{"formula": "surface reaction CH₃CH(CH₃)CH₂CH(CH₃)CH₃_ads → CH₃CH(CH₃)CH₂C(CH₃)CH₃_ads + H_ads on single-crystal Ru(101̄5)", "xc": "harmonic transition-state theory on optB88-vdW//rev-vdW-DF2", "remark": "the same calculation in rev-vdW-DF2 missed its lab check on barriers", "log10 k_fwd (s⁻¹) at 200 °C": 7.3, "log10 k_fwd (s⁻¹) at 300 °C": 8.3, "log10 k_fwd (s⁻¹) at 400 °C": 9.0, "log10 of the reverse rate constant in s⁻¹ at 300 °C, per site at unit coverages": 6.8, "reactive sticking coefficient at 300 °C (log10)": 0.0}
{"formula": "transfer of one hydrogen atom from adsorbed CH₃NCH to the Mo/N-terminated β-Mo₂N(001) surface to leave adsorbed CH₃NC", "xc": "harmonic transition-state theory on r2SCAN+rVV10//rev-vdW-DF2", "remark": "the same calculation in rev-vdW-DF2 missed its lab check on barriers", "log10 k_fwd (s⁻¹) at 200 °C": 8.8, "log10 k_fwd (s⁻¹) at 300 °C": 9.6, "log10 k_fwd (s⁻¹) at 400 °C": 10.2, "log10 of the reverse rate constant in s⁻¹ at 300 °C, per site at unit coverages": 8.4}
{"formula": "Al(CH₃)I₂* → AlI₂* + CH₃* on Al-terminated θ-CuAl₂(001)", "xc": "harmonic transition-state theory on optB88-vdW//rev-vdW-DF2", "remark": "the same calculation in rev-vdW-DF2 missed its lab check on barriers", "log10 k_fwd (s⁻¹) at 200 °C": 3.8, "log10 k_fwd (s⁻¹) at 300 °C": 5.2, "log10 k_fwd (s⁻¹) at 400 °C": 6.3, "log10 of the reverse rate constant in s⁻¹ at 300 °C, per site at unit coverages": 5.6, "reactive sticking coefficient at 300 °C (log10)": 0.0}
{"formula": "surface reaction NHNH_ads → NHN_ads + H_ads on single-crystal Ni(111)", "xc": "harmonic transition-state theory on optB88-vdW//rev-vdW-DF2", "remark": "the same calculation in rev-vdW-DF2 missed its lab check on barriers", "log10 k_fwd (s⁻¹) at 200 °C": 4.0, "log10 k_fwd (s⁻¹) at 300 °C": 5.7, "log10 k_fwd (s⁻¹) at 400 °C": 6.9, "log10 of the reverse rate constant in s⁻¹ at 300 °C, per site at unit coverages": 2.0, "reactive sticking coefficient at 300 °C (log10)": 0.0}
{"formula": "surface reaction SiHF* → SiH* + F* on the Ni-terminated δ-Ni₂Si(100) surface (axes b < a < c)", "xc": "harmonic transition-state theory on optB88-vdW//rev-vdW-DF2", "remark": "the same calculation in rev-vdW-DF2 missed its lab check on barriers", "log10 k_fwd (s⁻¹) at 200 °C": -1.4, "log10 k_fwd (s⁻¹) at 300 °C": 1.0, "log10 k_fwd (s⁻¹) at 400 °C": 2.8, "log10 of the reverse rate constant in s⁻¹ at 300 °C, per site at unit coverages": 6.1}
{"formula": "CH₂CHC(ads) → CHCHC(ads) + H(ads) on Al-terminated Al₃Ta(110)", "xc": "harmonic transition-state theory on optB88-vdW//rev-vdW-DF2", "remark": "the same calculation in rev-vdW-DF2 missed its lab check on barriers", "log10 k_fwd (s⁻¹) at 200 °C": 1.8, "log10 k_fwd (s⁻¹) at 300 °C": 3.7, "log10 k_fwd (s⁻¹) at 400 °C": 5.2, "log10 of the reverse rate constant in s⁻¹ at 300 °C, per site at unit coverages": 5.1}
{"formula": "reaction IrO(MeCp)* → IrO* + (MeCp)* on Ir(211)", "xc": "harmonic transition-state theory on rev-vdW-DF2", "remark": "this method missed its lab check on barriers", "log10 k_fwd (s⁻¹) at 200 °C": 11.2, "log10 k_fwd (s⁻¹) at 300 °C": 11.5, "log10 k_fwd (s⁻¹) at 400 °C": 11.7, "log10 of the reverse rate constant in s⁻¹ at 300 °C, per site at unit coverages": 2.2}
{"formula": "the reaction HCO* → CH* + O* on Co/Si-terminated CoSi2(110)", "xc": "harmonic transition-state theory on RPBE//rev-vdW-DF2", "log10 k_fwd (s⁻¹) at 200 °C": 7.4, "log10 k_fwd (s⁻¹) at 300 °C": 8.4, "log10 k_fwd (s⁻¹) at 400 °C": 9.0, "log10 of the reverse rate constant in s⁻¹ at 300 °C, per site at unit coverages": -4.4}